Calculated properties

compound, symmetry, case, functional, remark, defect formation enthalpy with the Fermi energy at midgap [eV]
monoclinic SrTe2F10, "C2/c, No. 15", "Sb substituting for Te (Sb_Te), growth conditions giving the lowest defect formation energy", r²SCAN+rVV10 with HSE06 band edges, -, 0.23
olivine-type Mg2SiSe4, -, "H interstitial (H_i), growth conditions giving the lowest defect formation energy", r²SCAN with HSE06 band edges, -, 1.80
Na2CuH3, Cmce, "Sr on Na's site, site 8f at 0 0.05 0.15, in equilibrium with the phases into which the crystal would decompose", r²SCAN with HSE06 band edges, further charges may be stable, 0.95
wurtzite AlN, P63mc, "Pd on Al's site, in the growth that favours it most", r²SCAN with HSE06 band edges, -, 5.31